Computed values

crystal	symmetry	system	functional	remark	result
pristine surface of amorphous InGaZnO4	-	surface Zn atom (bonded to 3 O, and to Cl of the adsorbate; 1.6 Å below the adsorbate-free surface's top heavy atom) beside intact adsorbed ZnCl2, coverage 0.86 per nm²	r2SCAN+rVV10	one small patch, and a learned potential made the glass	shortest bond length Zn-O 1.92 Å; longest bond length Zn-O 2.01 Å; bond length Zn-Cl (to the adsorbate) 2.33 Å
clean p(2×2)-reconstructed Si0.5Ge0.5(100) surface with asymmetric dimers	-	surface Si atom (bonded to 2 Si and Ge, and to O of the adsorbate; 0.7 Å below the adsorbate-free surface's top heavy atom) beside intact adsorbed acetic acid, coverage 0.82 per nm²	HSE06 ΔSCF on r2SCAN+rVV10 geometries	one random arrangement of the alloy	core-level Si 2p3/2 binding energy (from the vacuum level of the adsorbate-free surface, calibrated to one measured line) 105.12 eV; core-level Si 2p3/2 binding-energy shift (relative to the substrate's own line) 0.89 eV
an isolated pair of neutral Ne and Nb atoms	-	lowest electronic state found, relative to the separate atoms	scalar-relativistic PBE0	not checked against measurements	interaction energy (1.8 Å apart) 2.079 eV; interaction energy (2 Å apart) 0.807 eV; interaction energy (2.2 Å apart) 0.336 eV; interaction energy (2.4 Å apart) 0.163 eV; interaction energy (2.6 Å apart) 0.093 eV
MgO	-	vacancy-vacancy pair (V_{Mg}–V_{O}), charge -1, spin 1/2, about C4v symmetry, nucleus: Mg with 5 O at 2.02 to 2.14 Å, 3.12 Å from the atom with the most spin, mean of 4 alike	HSE06	-	quadrupole coupling eQVzz/h of ²⁵Mg 7.71 MHz; field-gradient asymmetry η 0.41; net spin on the atom (in its Voronoi cell) 0.141 electrons; net s spin on the atom (in its PAW sphere) 0.006 electrons; net p spin on the atom (in its PAW sphere) 0.008 electrons; net d spin on the atom (in its PAW sphere) 0.003 electrons
SiCl4 on Si/Ti-terminated Ti5Si3(0001)	-	-	RPBE//rev-vdW-DF2	the same calculation in rev-vdW-DF2 missed its lab check on binding energies; its magnetic state may differ from rev-vdW-DF2's; the program warned about an electronic state; some starts fell apart, so it may be short-lived	harmonic free energy of adsorption at 10 Pa (200 °C) 0.28 eV; harmonic free energy of adsorption at 10 Pa (300 °C) 0.53 eV; harmonic free energy of adsorption at 10 Pa (400 °C) 0.76 eV
Pd grown pseudomorphically on Mo(110)	-	-	r2SCAN+rVV10	this method missed its lab check on wetting	binding energy per atom of the first monolayer against free atoms (positive if bound) 5.19 eV; energy per atom to bury the first monolayer under the substrate's top layer 1.07 eV
InP	-	bismuth at the indium position (Bi_{In}), neutral, 1e20 defects/cm³, 300 K, relaxation-time approximation	HSE06 (partly with r2SCAN force constants) + T-matrix and Boltzmann transport	the same calculation in r2SCAN missed its lab check; from a small supercell, whose images affect the defect strongly	phonon frequency (below which 50% of the heat is carried) 1.2 THz; phonon mean free path (below which 50% of the heat is carried) 210 nm
conversion of CuI(g) and SiH3(g) into Cu(g) and SiH3I(g) via abstraction	-	-	ωB97M-V//ωB97X-D3(BJ)	this method missed its lab check on activation energies; the saddle lies below the separated products	activation enthalpy at 298 K (from separated reactants, doublet path) -41.7 kJ/mol
a free-standing (011) film of 8 cation layers cut from polar orthorhombic (Pca21) ZrO2	-	polar axis c, with 1 × (O replaced by N on the positive face and O replaced by F on the negative face) per 38 Å² cell	one-shot HSE06 on r2SCAN+rVV10 orbitals and geometries	this method missed its lab check; the k-mesh can miss a band edge	ionisation energy (from the bulk band edge, polarization's positive face) 7.17 eV; ionisation energy (from the bulk band edge, polarization's negative face) 7.20 eV
aqueous cleavage of the Si-O bond of Si(OH)-O at a bridgehead of the cage Si(OSiH2O)3SiH (a cluster model of SiO2) by water	-	3 further explicit waters, in pure water, associative path	ωB97M-V/SMD//B3LYP-D4	this method missed its lab check	electronic energy of the reactant complex relative to the separated reactants -35.4 kJ/mol; electronic energy of the first transition state relative to the separated reactants (Si-O forms) -7.6 kJ/mol; electronic energy of the intermediate relative to the separated reactants (adduct) -12.1 kJ/mol; electronic energy of the second transition state relative to the separated reactants (Si-O breaks and 3 H transfers) 35.7 kJ/mol; electronic energy of the product complex relative to the separated reactants -41.5 kJ/mol
layer of atomic F on the Al/Sc-terminated Al3Sc(111) surface	-	10.3 F atoms/nm²	r2SCAN+rVV10 on rescaled rev-vdW-DF2 geometries	the same calculation in rev-vdW-DF2 missed its lab check on pure metals; metastable, as a structure with a displaced host atom lies lower	mean adsorption energy per F atom (F taken from gaseous HF minus ½ H2, negative if exothermic) -1.95 eV
reaction of the OH⁻ anion with GeH2(SiH3)–SiH3 (model compound for SiGe) that cleaves the Ge–Si linkage in water	-	3 further explicit waters, etchant at 1 mol/L, direct path with no adduct	PBE0-D3(BJ)/SMD//B3LYP-D4	this method missed its lab check; no saddle was found, so a constrained structure stands in for it	Gibbs energy of the first transition state relative to the separated reactants (Ge-O forms, Ge-Si breaks and H transfer, 25 °C) 125.1 kJ/mol
Ti in the Σ11 (113) symmetric grain boundary with a [1-10] tilt axis in bcc Mo	-	substituting for Mo, 3.04 solute atoms per nm²	r2SCAN	-	shortest Ti-Mo distance 2.65 Å; Bader charge of the Ti solute 1.31 e; expansion normal to the boundary, relative to the clean one 0.03 Å
gas-phase reaction Ru(EtCp)Me(CO)2 → Ru(EtCp)Me(CO) + CO	-	-	ωB97M-V//PBE0-D3(BJ)	this method missed its lab check	bond dissociation enthalpy at 298 K 191.5 kJ/mol; Gibbs energy of reaction at 298 K and 1 bar 142 kJ/mol; Gibbs energy of reaction at 500 K and 1 bar 108 kJ/mol; Gibbs energy of reaction at 700 K and 1 bar 74 kJ/mol
gaseous SiHCl2	-	name: dichlorosilyl radical	ωB97M-V without VV10//ωB97X-D3(BJ)	not checked against measurements	mean static electronic polarizability 8.53 Å³
α-cristobalite SiO2(101) with 4.9 single silanols per nm²	-	surface O atom (bonded to Si, and to In of the adsorbate; 0.3 Å below the adsorbate-free surface's top heavy atom) beside the adsorbed product of the step O-InMe2* + H2O → O-InMe(OH)* + CH4 (earlier: InMe3 binds at O-H and loses Me as CH4), coverage 0.61 per nm²	r2SCAN ΔSCF on r2SCAN+rVV10 geometries	its lab check passed, but had no case like this; the product may have lower forms	core-level O 1s binding energy (from the vacuum level of the adsorbate-free surface, calibrated to one measured line) 536.32 eV; core-level O 1s binding-energy shift (relative to the substrate's own line) -1.65 eV; initial-state part of the O 1s shift (relative to the substrate's own line) -1.15 eV; final-state (screening) part of the O 1s shift (relative to the substrate's own line) -0.50 eV
(0001) facet of hexagonal La2O3 bearing 10.0 hydroxyl (OH) groups per square nanometer	-	inhibitor layer of butanethiol (bound by BuSH + OH* → C4H9S* + H2O), 1.20 nm² cell	HSE06-D3(BJ)//r2SCAN+rVV10	r2SCAN+rVV10 missed its lab check on layers' densities and losses; the slab has a lower form	reaction energy per added molecule (from 0 to 0.8 per nm²) -0.83 eV; reaction energy per added molecule (from 0.8 to 1.7 per nm²) -0.58 eV; reaction energy per added molecule (from 1.7 to 2.5 per nm²) -0.50 eV; reaction energy per added molecule (from 2.5 to 3.3 per nm²) -0.48 eV; reaction energy per added molecule (from 3.3 to 4.2 per nm²) -0.26 eV; reaction energy per added molecule (from 4.2 to 5 per nm²) -0.12 eV
the aqueous cleavage of the Si-O bond of Si(OSiH3)(OH)2-OSiH3 (a cluster model of SiO2) by water (helped by ethylenediamine)	-	3 further explicit waters, etchant at 1 mol/L, associative path	r2SCAN-D4/SMD//B3LYP-D4	this method missed its lab check; the change with temperature is unreliable	log10 of the Eyring rate per bond in s⁻¹ (80 °C, 1 mol/L of etchant) 4.3
Y-substituted wurtzite Al0.67Sc0.33N (4.17% cation-site substitution)	-	stress-free, one quasi-random Al30Sc16Y2N48 cell	PBEsol	the same calculation in r2SCAN+rVV10 missed its lab check	optical permittivity perpendicular to c 5.55; optical permittivity along c 5.84
single Au adatom on Au(111) with the in-plane lattice compressed by 1.5% in both directions	-	-	transition-state theory on r2SCAN+rVV10	not checked against measurements; only a scale, as the barrier is under 3 kT	rate per path of hopping in the easiest direction (250 °C) 1.3e+11 s⁻¹; rate per path of hopping in the easiest direction (400 °C) 2.2e+11 s⁻¹
gas-phase reaction Hf(CH3)2Cp2 + SiH(OSiH3)3 → HfH(CH3)2Cp + Si(OSiH3)3(cyclo[CHCHCHCHCH])	-	second reactant: a molecular model of a hydride; surface modeled: silica	ωB97M-V//ωB97X-D3(BJ)	not checked against measurements	reaction enthalpy at 298 K 166.3 kJ/mol; Gibbs energy of reaction at 100 °C and 1 bar 152.5 kJ/mol; Gibbs energy of reaction at 200 °C and 1 bar 149.0 kJ/mol; Gibbs energy of reaction at 300 °C and 1 bar 145.6 kJ/mol; Gibbs energy of reaction at 400 °C and 1 bar 142.0 kJ/mol
Ga-site W near the a-HfO2/a-InGa3Zn2O8 interface	-	1.5 Å into the amorphous InGa3Zn2O8 from interface 1	r2SCAN	one site in one model; one charge is only metastable; includes a wider rearrangement of the stack; the same calculation in HSE06 missed its lab check	transition level above valence band of amorphous InGa3Zn2O8 (+2/+1) 3.21 eV
one Xe atom on free-standing monolayer h-BN with a six-atom hole (one ring) whose 6 rim atoms each carry one H	-	at the transition state for passing through	r2SCAN+rVV10	-	largest displacement of an atom of the sheet 1.78 Å; deformation energy of the sheet 1.76 eV; net spin moment 0.00 μB
single Sc atom on free-standing graphene with a six-atom vacancy (one ring removed) whose 6 edge atoms are each terminated by one H	-	-	HSE06+rVV10 on r2SCAN+rVV10 geometries	the same calculation in r2SCAN+rVV10 missed its lab check	binding energy (at its deepest site, against the free atom, positive if bound) 1.61 eV; energy relative to the free atom (at the transition state for passing through) -0.38 eV; energy relative to an adatom on the pristine sheet (at its deepest site) -0.41 eV; energy relative to an adatom on the pristine sheet (at the transition state for passing through) 0.82 eV
monoclinic Ga2O3	-	niobium at the gallium position (Nb_{Ga}), octahedral Ga site, charge +2, no free-carrier scattering, 1e20 defects/cm³, averaged over directions	HSE06 (partly with r2SCAN force constants) + T-matrix and Boltzmann transport	the same calculation in r2SCAN missed its lab check on dopants that give free carriers; the defect's scattering is probably a little low	lattice thermal conductivity at 300 K (with only the defect's force-constant change) 13.7 W/(m K)
shorted capacitor of polar (Pca21) Hf0.5Zr0.5O2 (001) on W(110) and under Mo(110)	-	8 cation planes thick, ordered alloy, bcc W and bcc Mo strained to fit the film, abrupt single-domain model, polarization counted from cubic fluorite, polarized toward the top interface	r2SCAN+rVV10	not checked against measurements	out-of-plane zero-field polarization of the structure in the film's middle (counted from cubic fluorite) 54.4 μC/cm²; electric displacement field in the film's middle 54.1 μC/cm²; out-of-plane strain in the film's middle (relative to the bulk at the same in-plane lattice) -0.1 %; mean out-of-plane polar cation-anion offset in the bulk 0.29 Å
α-Al2O3	R-3c, rhombohedral	carbon at the oxygen position (C_{O}), charge +1, spin 1/2, about C1 symmetry, nucleus: C with 1 O at 1.56 Å and 3 Al at 1.94 to 2.06 Å, part of the defect and with the most spin	r2SCAN on HSE06 geometries	this charge is never the stable one	net spin on the atom (in its Voronoi cell) 0.675 electrons
RuAl(110) (clean surface)	-	C atom (in C8H12Pt; bonded to H and 2 C, and to Ru of the surface; C-C 1.46 to 1.47 Å, C-surface Ru 2.16 Å) of reacted Pt(MeCp)Me3 (split into C8H12Pt (on Al and Ru), CH3 (on Al and Ru) and H (on Ru)), coverage 1.00 per nm²	r2SCAN+rVV10	other products may be lower	bond length C-H 1.19 Å; height above the adsorbate-free surface's top heavy atom 2.0 Å
AlH⁻ formation through loss of neutral NCO in DEA to gaseous AlH(NCO)	-	-	CCSD(T)//ωB97X-D3(BJ)	not checked against measurements	thermochemical threshold energy at 0 K 3.58 eV
Ge	-	vacancy-hydrogen pair (V_{Ge}–H_{i}), at the measured lattice, charge -1	r2SCAN	the ground state's spin is unsure	Bader charge of Ge (mean over 2 atoms 3.9 Å from the defect's centre) -0.01 e; Bader charge of Ge (mean over 2 atoms 4.0 Å from the defect's centre) -0.03 e; Bader charge of Ge (one atom 4.3 Å from the defect's centre) -0.03 e; Bader charge of Ge (one atom 4.4 Å from the defect's centre) -0.03 e; Bader charge of Ge (one atom 5.3 Å from the defect's centre) -0.02 e
GaN (wurtzite), Zn content 16.7% and Ta content 8.33% of cation sites	-	stress-free, one quasi-random Ga36Zn8Ta4N48 cell, uniform polarization reversal through the layered hexagonal structure	r2SCAN+rVV10	this method missed its lab check; real films switch at far lower fields	intrinsic coercive field from the path's steepest slope (forward) 34.1 MV/cm; intrinsic coercive field from the path's steepest slope (backward) 33.0 MV/cm
near-interface oxygen vacancy in a-Al2O3/a-In3GaZn2O8	-	2.6 Å into the amorphous In3GaZn2O8 from interface 1	r2SCAN	one site in one model; a metastable level in HSE06; the glass itself may hold the carrier; the same calculation in HSE06 missed its lab check	transition level above valence band of amorphous In3GaZn2O8 (+1/0) 1.12 eV